| crystal | space group | case | method | remark | surface energy per unit area [J m⁻²] | experimental value |
|---|---|---|---|---|---|---|
| TiGeCSi(11-20) surface | P3m1 | 5.4 Å thin film | MACE-MPA-0 (machine-learned potential) | - | 1.33 | - |
| IrCo(10-10) surface | P63/mmc | 9.2 Å thin film | PBE | not the ground state | 2.27 | - |
| NaCl-type silver chloride(110) surface | - | 21.2 Å thin film | PET-OMAD-S+D3(BJ) (machine-learned potential) | - | 0.69 | - |
| Ta2NbC3(10-10) surface | P-3m1 | 5.4 Å thin film | LDA | doubtful: it includes the strain energy of another functional's geometry | 3.81 | - |
| wurtzite gallium arsenide(11-20) surface | P63mc | 10.2 Å thin film | r²SCAN | - | 0.63 | GaAs (zinc-blende, F-43m): surface energy = 0.86 J/m² ((110) face) |
| PtNiSi2(010) surface | Pmc21 | 5.9 Å thin film | MACE-MPA-0 (machine-learned potential) | - | 1.77 | - |
| Mg4ZnO5(100) surface | C2/m | 17.2 Å thin film | MACE-MPA-0 (machine-learned potential) | - | 2.52 | - |
| InAl3As4 | I4/mmm | (100) surface, 10.7 Å film | LDA | doubtful: it includes the strain energy of another functional's geometry | 0.50 | - |
| Ti3WCN(010) surface | Imm2 | 4.3 Å thin film | PBE | - | 1.87 | - |
| omega-phase titanium(0001) surface | - | 13.0 Å thin film | PBEsol | - | 2.69 | Ti (phase not stated): mean surface energy = 1.69 J/m² (at melting point) |
| rocksalt scandium monocarbide(001) surface | - | 9.3 Å thin film | rVV10 | - | 1.55 | - |
| zincblende zinc sulfide(110) surface | - | 15.1 Å thin film | PBE | doubtful: it includes the strain energy of another functional's geometry | 0.40 | - |